germanium interstitial (Ge_i) in the vicinity of the interface between HfO₂/SiO₂ and Si₀.₇₅Ge₀.₂₅(001) coherently strained to silicon, 0.9 Å into the Si0.75Ge0.25 from interface 4, the lower (001) face of Si0.75Ge0.25 against SiO2, bonded to 3 O at charge +2, bonded to 2 Si at charge -1 / hybrid DFT (HSE06) (remark: one site in one model; one charge is only metastable; its depth differs with its charge; this method missed its lab check) / defect transition level (+2/+1) above E_V of Si₀.₇₅Ge₀.₂₅ -0.16 eV / E_c − E(+2/+1), Si₀.₇₅Ge₀.₂₅ 1.07 eV / E(+2/+1) − E_V, with E_V of amorphous HfO₂ 3.34 eV / thermodynamic transition level (+2/+1), energy below the conduction band minimum of amorphous HfO₂ 2.21 eV / E(+2/+1) − E_V, with E_V of amorphous SiO₂ 3.91 eV / thermodynamic transition level (+2/+1), energy below the conduction band minimum of amorphous SiO₂ 3.56 eV
SiO₂ on Si₀.₇₅Ge₀.₂₅(001) pseudomorphic to Si, Si dangling bond (backed by two Si and one Ge, a centre of the Pb family) with added S near the interface, 0.9 Å into the Si0.75Ge0.25 from interface 1 / HISS (remark: one site in one model; a lower structure may be missing; the passivant also bonds to other atoms; the defect moves or rebonds away from this site; the same calculation in HSE06 missed its lab check) / defect transition level (+1/0) above E_V of Si₀.₇₅Ge₀.₂₅ 0.25 eV